We ran RPBE//rev-vdW-DF2 on the reaction 5/2 Zr(CH3)2Cp2(g) + Si2Cl6(g) + 10 H2(g) → ZrSi2(s) + 3/2 ZrCl4(g) + 15 C2H4(g) (remark: this method missed its lab check, putting depositions too far uphill) and found that its reaction energy (electronic) is -1.25 eV, its reaction Gibbs energy at 200 °C with all gaseous species at partial pressures of 1 bar is -3.98 eV, its reaction Gibbs energy at 300 °C with all gaseous species at partial pressures of 1 bar is -4.80 eV and its reaction Gibbs energy at 400 °C with all gaseous species at partial pressures of 1 bar is -5.56 eV.

When the reaction Mo((CH3)3CN)2(N(CH3)2)2(g) + CH3CH(CH3)OH(g) → Mo(s) + 2 CH3C(CH3)NH(g) + CH3C(CH3)O(g) + 2 CH3NCH2(g) + 2 CH4(g) is calculated with RPBE//rev-vdW-DF2 (remark: this method missed its lab check, putting depositions too far uphill), the reaction energy (electronic) is 1.20 eV, the reaction Gibbs energy at 200 °C with all gaseous species at partial pressures of 1 bar is -3.09 eV, the reaction Gibbs energy at 300 °C with all gaseous species at partial pressures of 1 bar is -3.89 eV and the reaction Gibbs energy at 400 °C with all gaseous species at partial pressures of 1 bar is -4.68 eV.

When the reaction Co(iPr-amd)2(g) + 2 SiCl4(g) + H2(g) → CoSi2(s) + 6 C2H4(g) + 4 HCN(g) + 8 HCl(g) (iPr-amd: N,N'-diisopropylacetamidinate) is calculated with rev-vdW-DF2 (remark: this method missed its lab check, putting depositions too far uphill), the reaction energy (electronic) is 16.23 eV, the reaction Gibbs energy at 200 °C with all gaseous species at partial pressures of 1 bar is 4.27 eV, the reaction Gibbs energy at 300 °C with all gaseous species at partial pressures of 1 bar is 2.09 eV and the reaction Gibbs energy at 400 °C with all gaseous species at partial pressures of 1 bar is -0.08 eV.

When the reaction Sc(MeCp)3(g) + SiH2Cl2(g) → ScSi(s) + 3 cyclo[C(CH2)CHCHCHCH](g) + 3/2 H2(g) + 2 HCl(g) is calculated with optB88-vdW//rev-vdW-DF2 (remark: this method missed its lab check, putting depositions too far uphill), the reaction energy (electronic) is 7.13 eV, the reaction Gibbs energy at 200 °C with all gaseous species at partial pressures of 1 bar is 3.61 eV, the reaction Gibbs energy at 300 °C with all gaseous species at partial pressures of 1 bar is 2.99 eV and the reaction Gibbs energy at 400 °C with all gaseous species at partial pressures of 1 bar is 2.37 eV.

We ran RPBE//rev-vdW-DF2 on the reaction 3 Al(C2H5)3(g) + 2 Ni(CO)4(g) → Ni2Al3(s) + 9 C2H4(g) + 8 CO(g) + 9/2 H2(g) (remark: this method missed its lab check, putting depositions too far uphill) and found that its reaction energy (electronic) is 9.27 eV, its reaction Gibbs energy at 200 °C with all gaseous species at partial pressures of 1 bar is -2.58 eV, its reaction Gibbs energy at 300 °C with all gaseous species at partial pressures of 1 bar is -4.71 eV and its reaction Gibbs energy at 400 °C with all gaseous species at partial pressures of 1 bar is -6.81 eV.

We ran RPBE//rev-vdW-DF2 on the reaction Hf(CH3O)(MeCp)2(CH3)(g) + SiHCl3(g) → HfSi(s) + 2 cyclo[C(CH2)CHCHCHCH](g) + CO(g) + H2(g) + CH4(g) + 3 HCl(g) (remark: this method missed its lab check, putting depositions too far uphill) and found that its reaction energy (electronic) is 6.48 eV, its reaction Gibbs energy at 200 °C with all gaseous species at partial pressures of 1 bar is 1.88 eV, its reaction Gibbs energy at 300 °C with all gaseous species at partial pressures of 1 bar is 1.05 eV and its reaction Gibbs energy at 400 °C with all gaseous species at partial pressures of 1 bar is 0.23 eV.

We ran rev-vdW-DF2 on the reaction 3 HfF4(g) + 4 NH3(g) → Hf3N4(s) + 12 HF(g) (remark: this method missed its lab check, putting depositions too far uphill) and found that its reaction energy (electronic) is 10.54 eV, its reaction Gibbs energy at 200 °C with all gaseous species at partial pressures of 1 bar is 7.65 eV, its reaction Gibbs energy at 300 °C with all gaseous species at partial pressures of 1 bar is 7.13 eV and its reaction Gibbs energy at 400 °C with all gaseous species at partial pressures of 1 bar is 6.59 eV.

We ran RPBE//rev-vdW-DF2 on the reaction Ir(CH2CHCH2)(CO)3(g) + 7/2 H2(g) → Ir(s) + 3 CO(g) + 3 CH4(g) (remark: this method missed its lab check, putting depositions too far uphill) and found that its reaction energy (electronic) is -1.77 eV, its reaction Gibbs energy at 200 °C with all gaseous species at partial pressures of 1 bar is -2.58 eV, its reaction Gibbs energy at 300 °C with all gaseous species at partial pressures of 1 bar is -2.82 eV and its reaction Gibbs energy at 400 °C with all gaseous species at partial pressures of 1 bar is -3.04 eV.

We ran RPBE//rev-vdW-DF2 on the reaction Cu(hfac)(vtms)(g) + 8 O3(g) + 5/2 H2(g) → Cu(s) + vtms(g) + 5 CO2(g) + 8 O2(g) + 6 HF(g) (hfac: hexafluoroacetylacetonate, vtms: vinyltrimethylsilane, SiC5H12) (remark: this method missed its lab check, putting depositions too far uphill) and found that its reaction energy (electronic) is -32.08 eV, its reaction Gibbs energy at 200 °C with all gaseous species at partial pressures of 1 bar is -38.00 eV, its reaction Gibbs energy at 300 °C with all gaseous species at partial pressures of 1 bar is -39.29 eV and its reaction Gibbs energy at 400 °C with all gaseous species at partial pressures of 1 bar is -40.56 eV.

When the reaction Ni(iPr-dad)2(g) + 6 N2H4(g) → Ni(s) + 16 HCN(g) + 20 H2(g) (iPr-dad: 1,4-diisopropyl-1,4-diazabutadiene) is calculated with r2SCAN+rVV10//rev-vdW-DF2 (remark: this method missed its lab check, putting depositions too far uphill), the reaction energy (electronic) is 27.19 eV, the reaction Gibbs energy at 200 °C with all gaseous species at partial pressures of 1 bar is 2.05 eV, the reaction Gibbs energy at 300 °C with all gaseous species at partial pressures of 1 bar is -2.04 eV and the reaction Gibbs energy at 400 °C with all gaseous species at partial pressures of 1 bar is -6.19 eV.

We ran rev-vdW-DF2 on the reaction NiCp(NO)(g) + 5/2 SiH2I2(g) → NiSi(s) + cyclo[CH(SiI3)CHCHCHCH](g) + 1/2 SiI2(g) + 1/2 I2(g) + NH3(g) + H2O(g) (remark: this method missed its lab check, putting depositions too far uphill) and found that its reaction energy (electronic) is -3.29 eV, its reaction Gibbs energy at 200 °C with all gaseous species at partial pressures of 1 bar is -3.14 eV, its reaction Gibbs energy at 300 °C with all gaseous species at partial pressures of 1 bar is -3.18 eV and its reaction Gibbs energy at 400 °C with all gaseous species at partial pressures of 1 bar is -3.23 eV.

We ran optB88-vdW//rev-vdW-DF2 on the reaction Rh(MeCp)(chd)(g) + 63/2 H2O2(g) → Rh(s) + 12 CO2(g) + 39 H2O(g) (chd: 1,3-cyclohexadiene) (remark: this method missed its lab check, putting depositions too far uphill) and found that its reaction energy (electronic) is -97.59 eV, its reaction Gibbs energy at 200 °C with all gaseous species at partial pressures of 1 bar is -110.19 eV, its reaction Gibbs energy at 300 °C with all gaseous species at partial pressures of 1 bar is -112.69 eV and its reaction Gibbs energy at 400 °C with all gaseous species at partial pressures of 1 bar is -115.11 eV.

When the reaction 3/2 HfSi(s) + SiH3Cl(g) → 5/4 HfSi2(s) + 1/4 HfCl4(g) + 3/2 H2(g) is calculated with r2SCAN+rVV10//rev-vdW-DF2 (remark: this method missed its lab check, putting depositions too far uphill), the reaction energy (electronic) is -0.42 eV, the reaction Gibbs energy at 200 °C with all gaseous species at partial pressures of 1 bar is -0.80 eV, the reaction Gibbs energy at 300 °C with all gaseous species at partial pressures of 1 bar is -0.87 eV and the reaction Gibbs energy at 400 °C with all gaseous species at partial pressures of 1 bar is -0.94 eV.

We ran rev-vdW-DF2 on the reaction ZrCl4(g) + 3 Al(CH3)3(g) → ZrAl3(s) + 5/2 C2H6(g) + 4 CH3Cl(g) (remark: this method missed its lab check, putting depositions too far uphill) and found that its reaction energy (electronic) is 2.66 eV, its reaction Gibbs energy at 200 °C with all gaseous species at partial pressures of 1 bar is 2.47 eV, its reaction Gibbs energy at 300 °C with all gaseous species at partial pressures of 1 bar is 2.37 eV and its reaction Gibbs energy at 400 °C with all gaseous species at partial pressures of 1 bar is 2.29 eV.

When the reaction Ru(Me-amd)2(CO)2(g) + Al(CH3)3(g) → RuAl(s) + 7/2 C2H4(g) + 4 HCN(g) + 2 CO(g) + 9/2 H2(g) (Me-amd: N,N'-dimethylacetamidinate) is calculated with RPBE//rev-vdW-DF2 (remark: this method missed its lab check, putting depositions too far uphill), the reaction energy (electronic) is 8.11 eV, the reaction Gibbs energy at 200 °C with all gaseous species at partial pressures of 1 bar is -1.16 eV, the reaction Gibbs energy at 300 °C with all gaseous species at partial pressures of 1 bar is -2.78 eV and the reaction Gibbs energy at 400 °C with all gaseous species at partial pressures of 1 bar is -4.40 eV.

We ran RPBE//rev-vdW-DF2 on MoF<sub>5</sub>(g) + 13/4 SiH<sub>2</sub>I<sub>2</sub>(g) → MoSi<sub>2</sub>(s) + 5/4 SiF<sub>4</sub>(g) + 13/2 HI(g) (remark: this method missed its lab check, putting depositions too far uphill) and found that its reaction energy (electronic) is -2.53 eV, its reaction Gibbs energy at 200 °C with all gaseous species at partial pressures of 1 bar is -4.36 eV, its reaction Gibbs energy at 300 °C with all gaseous species at partial pressures of 1 bar is -4.69 eV and its reaction Gibbs energy at 400 °C with all gaseous species at partial pressures of 1 bar is -5.02 eV.